MgAg$_9$In$_2$ (P4/mmm) by r2SCAN meta-GGA (remark: metallic, and in good metals electrons carry most of the heat) -> ratio of bulk to shear moduli (K/G) 3.69, P-wave velocity V$_P$ 3.64 km/s, transverse elastic wave velocity v$_t$ 1.62 km/s, mean acoustic wave velocity 1.83 km/s, Debye characteristic temperature 208 K, κ$_{ph}$,min 0.56 W/m-K